crystal  space group  system  method  calculated band gap [eV]
In2Rh3Mg  Cmmm  -  LDA  0.00
Al3PdSc3Si2 (10-10) surface  P-62m  17.1 Å thick film  r²SCAN  0.00
Mg2K2Si2O7 (10-10) surface  P-31m  4.4 Å thick film  HSE06  4.17
Sn2PdPt3La2 (11-20) surface  P3m1  4.6 Å thick film  HSE06  0.00
Ti3SiO8  Immm  -  r²SCAN  1.99
calcium zirconate  -  (010)-oriented slab, thickness t ≈ 10 Å (ordered-cell indices), Zn substitution at the outermost Ca sites  HISS  4.49
GaInYLa (110) surface  P4mm  10.4 Å thick film  r²SCAN  0.00
CuAu2Sc3 (110) surface  P4/mmm  7.0 Å thick film  HSE06  0.00
TaS5  P21/m  -  LDA  0.00
Cd3Mg2SeSTe3  C2221  -  DD-r²SCANH  2.37
Cu4C4N4Se3S  R3m  -  HSE06  3.18
TiAlN2  P3m1  -  r²SCAN  0.00